First-principles data

(11-20)-oriented Ta2W5 surface (space group R-3m)
functional: r2SCAN
work function Φ: 4.81 eV

(21-30)-oriented Al3Nb2Ru surface (space group P6_3/mmc)
functional: r2SCAN
work function Φ: 4.18 eV

(2-1-11)-oriented GeSiTa surface (space group P3_212)
functional: r2SCAN
work function Φ: 4.37 eV

(001)-oriented Ni3Sn surface (space group Pmmn), treated as non-magnetic
functional: r2SCAN
work function Φ: 4.70 eV

(111)-oriented antiperovskite Co3NZn surface
functional: r2SCAN
work function Φ: 5.24 eV

(11-20)-oriented omega-hafnium metal surface
functional: r2SCAN
work function Φ: 4.32 eV
expt.: Hf (P63/mmc): work function = 3.53 eV (thermal work function, thermionic)

(101)-oriented HfIn surface (space group P4/mmm)
functional: r2SCAN
work function Φ: 4.23 eV

Ni6Zn5Al (space group P2/m), (121) surface, no spin
functional: r2SCAN
work function Φ: 4.87 eV

(151)-oriented BaMg4Si2 surface (space group Cmmm)
functional: r2SCAN
work function Φ: 3.26 eV

(332)-oriented GaHf4Si surface (space group P4/mcc)
functional: r2SCAN
work function Φ: 4.13 eV

(100)-oriented Ir5Ti6V surface (space group Cmmm)
functional: r2SCAN
work function Φ: 4.50 eV

(110)-oriented Hf2Zn surface (space group I4/mmm)
functional: r2SCAN
work function Φ: 4.27 eV